Calculated properties

HSE06 predicts that Mn2O14P4Si (#15) has an electronic dielectric constant of 2.55, a refractive index n of 1.60, a Δn of 0.015, a sub-gap reflectivity R of 0.053 and an αe of 21.4 Å³ per formula unit. r2SCAN predicts that Cu2MgO4 (copper magnesium oxide) (#88) has an electronic dielectric constant of 9.08, a phonon contribution to the static permittivity of 6.45, a refractive index n of 3.01, a Δn of 0.705, a sub-gap reflectivity R of 0.252 and an αe of 11.7 Å³ per formula unit. r2SCAN+U and HSE06 gives F2FeO8P2V (#2) an electronic dielectric constant of 4.10, a phonon contribution to the static permittivity of 14.9, a refractive index n of 2.03, a Δn of 0.379, a sub-gap reflectivity R of 0.115 and an αe of 19.7 Å³ per formula unit. HSE06 gives AsMgSbSr2 (#36) an electronic dielectric constant of 7.94, a refractive index n of 2.82, a Δn of 0.044, a sub-gap reflectivity R of 0.227 and an αe of 26.0 Å³ per formula unit. HSE06 predicts that CuNiV4O12 (copper nickel vanadium oxide) (#5) has an electronic dielectric constant of 4.17, a refractive index n of 2.04, a Δn of 0.089, a sub-gap reflectivity R of 0.117 and an αe of 28.8 Å³ per formula unit. r2SCAN and r2SCAN+rVV10 gives KSb (P21/c) an electronic dielectric constant of 7.24, a phonon contribution to the static permittivity of 2.90, a refractive index n of 2.69, a Δn of 0.692, a sub-gap reflectivity R of 0.210 and an αe of 12.1 Å³ per formula unit. r2SCAN and r2SCAN+rVV10 predicts that Al5Sb3Te3 (Pmm2) has an electronic dielectric constant of 8.49, a phonon contribution to the static permittivity of 1.90, a refractive index n of 2.91, a Δn of 0.011, a sub-gap reflectivity R of 0.239 and an αe of 57.4 Å³ per formula unit. HSE06 predicts that Y3ReO7 (yttrium rhenium oxide) (#20) has an electronic dielectric constant of 4.34, a refractive index n of 2.08, a Δn of 0.023, a sub-gap reflectivity R of 0.123 and an αe of 18.2 Å³ per formula unit. r2SCAN and r2SCAN+rVV10 predicts that CdI2-type HfS2 has an electronic dielectric constant of 7.51, a phonon contribution to the static permittivity of 17.8, a refractive index n of 2.74, a Δn of 0.787, a sub-gap reflectivity R of 0.217 and an αe of 11.0 Å³ per formula unit. When it is measured, the electronic permittivity is 6.2 (in the basal plane, infrared reflectivity) and the refractive index is 2.49. HSE06 predicts that Li2UI6 (lithium uranium iodide) (#163) has an electronic dielectric constant of 4.18, a refractive index n of 2.04, a Δn of 0.097, a sub-gap reflectivity R of 0.118 and an αe of 39.9 Å³ per formula unit. r2SCAN gives MgAl6O10 (magnesium aluminum oxide) (#8) an electronic dielectric constant of 2.95, a phonon contribution to the static permittivity of 5.41, a refractive index n of 1.72, a Δn of 0.004, a sub-gap reflectivity R of 0.070 and an αe of 14.9 Å³ per formula unit. As measured, MgAl6O10 (spinel, Fd-3m) has a refractive index of 1.7266 (at 589 nm, synthetic, MgO.3Al2O3). r2SCAN+U and HSE06 predicts that CaLa2MoO6 (P21/c) has an electronic dielectric constant of 4.48, a phonon contribution to the static permittivity of 19.9, a refractive index n of 2.12, a Δn of 0.040, a sub-gap reflectivity R of 0.128 and an αe of 18.0 Å³ per formula unit. r2SCAN predicts that NS3Sm3 (#62) has an electronic dielectric constant of 6.57, a phonon contribution to the static permittivity of 12.0, a refractive index n of 2.56, a Δn of 0.054, a sub-gap reflectivity R of 0.192 and an αe of 24.3 Å³ per formula unit. HSE06 predicts that La2Bi4O9 (lanthanum bismuth oxide) (#5) has an electronic dielectric constant of 5.16, a refractive index n of 2.27, a Δn of 0.076, a sub-gap reflectivity R of 0.151 and an αe of 35.1 Å³ per formula unit. HSE06 gives Rb2Si2S5 (C2/c) an electronic dielectric constant of 3.45, a refractive index n of 1.86, a Δn of 0.014, a sub-gap reflectivity R of 0.090 and an αe of 26.4 Å³ per formula unit. r2SCAN predicts that TlF3 (Pnma) has an electronic dielectric constant of 3.46, a phonon contribution to the static permittivity of 9.32, a refractive index n of 1.86, a Δn of 0.067, a sub-gap reflectivity R of 0.090 and an αe of 5.38 Å³ per formula unit. r2SCAN and r2SCAN+rVV10 gives Rb4Al2S5 (rubidium aluminum sulfide) (#33) an electronic dielectric constant of 3.37, a phonon contribution to the static permittivity of 4.21, a refractive index n of 1.84, a Δn of 0.055, a sub-gap reflectivity R of 0.087 and an αe of 33.1 Å³ per formula unit. HSE06 predicts that B2BaO7Sb2 (#155) has an electronic dielectric constant of 3.79, a refractive index n of 1.95, a Δn of 0.245, a sub-gap reflectivity R of 0.103 and an αe of 19.1 Å³ per formula unit. HSE06 gives anorpiment (As2S3) an electronic dielectric constant of 5.91, a refractive index n of 2.43, a Δn of 0.380, a sub-gap reflectivity R of 0.174 and an αe of 18.3 Å³ per formula unit. Experiment gives As2S3 (P21/c) an electronic permittivity of 7.5. Experiment gives As2S3 (amorphous) a refractive index of 2.38 (at 12000 nm). Experiment gives As2S3 (orpiment, P21/c) a size of the birefringence of 0.6 (at 589 nm). HSE06 gives KMnGa2(PO4)3·2H2O (#15) an electronic dielectric constant of 2.50, a refractive index n of 1.58, a Δn of 0.020, a sub-gap reflectivity R of 0.051 and an αe of 23.1 Å³ per formula unit. HSE06 gives MgCdO2 (magnesium cadmium oxide) (#122) an electronic dielectric constant of 3.53, a refractive index n of 1.88, a Δn of 0.003, a sub-gap reflectivity R of 0.093 and an αe of 6.04 Å³ per formula unit. r2SCAN and r2SCAN+rVV10 predicts that HgCdTe2 (mercury cadmium telluride) (#62) has an electronic dielectric constant of 7.66, a phonon contribution to the static permittivity of 3.38, a refractive index n of 2.77, a Δn of 0.502, a sub-gap reflectivity R of 0.220 and an αe of 26.4 Å³ per formula unit. r2SCAN predicts that O3SeZn (#61) has an electronic dielectric constant of 3.50, a phonon contribution to the static permittivity of 5.50, a refractive index n of 1.87, a Δn of 0.174, a sub-gap reflectivity R of 0.092 and an αe of 7.32 Å³ per formula unit. HSE06 predicts that AsCeFO4 (#62) has an electronic dielectric constant of 3.72, a refractive index n of 1.93, a Δn of 0.113, a sub-gap reflectivity R of 0.101 and an αe of 11.7 Å³ per formula unit. HSE06 gives H10N4NiO8S2 (#2) an electronic dielectric constant of 2.59, a refractive index n of 1.61, a Δn of 0.020, a sub-gap reflectivity R of 0.054 and an αe of 17.1 Å³ per formula unit. HSE06 predicts that CuZnPdO4 (copper zinc palladium oxide) (#74) has an electronic dielectric constant of 5.80, a refractive index n of 2.41, a Δn of 0.379, a sub-gap reflectivity R of 0.171 and an αe of 11.2 Å³ per formula unit. r2SCAN gives Ge6N11Y3 (#100) (remark: has imaginary modes) an electronic dielectric constant of 5.35, a refractive index n of 2.31, a Δn of 0.009, a sub-gap reflectivity R of 0.157, an αe of 38.0 Å³ per formula unit and a highest infrared-active longitudinal optical mode frequency of 1046 1/cm. HSE06 gives TlSbTe2 (R-3m) an electronic dielectric constant of 28.0, a refractive index n of 5.29, a Δn of 0.313, a sub-gap reflectivity R of 0.465 and an αe of 28.6 Å³ per formula unit. HSE06 predicts that In2SnSe5 (P1) has an electronic dielectric constant of 6.27, a refractive index n of 2.50, a Δn of 0.393, a sub-gap reflectivity R of 0.184 and an αe of 38.9 Å³ per formula unit. r2SCAN+U and HSE06 gives Ba2GdMoO6 (barium gadolinium molybdenum oxide) (#12) an electronic dielectric constant of 4.63, a phonon contribution to the static permittivity of 33.8, a refractive index n of 2.15, a Δn of 0.021, a sub-gap reflectivity R of 0.133 and an αe of 19.8 Å³ per formula unit. HSE06 predicts that B3F3Li2O4 (#19) has an electronic dielectric constant of 1.99, a refractive index n of 1.41, a Δn of 0.077, a sub-gap reflectivity R of 0.029 and an αe of 7.70 Å³ per formula unit. HSE06 predicts that Al2MnS3Se (#1) has an electronic dielectric constant of 4.69, a refractive index n of 2.17, a Δn of 0.019, a sub-gap reflectivity R of 0.136 and an αe of 20.8 Å³ per formula unit.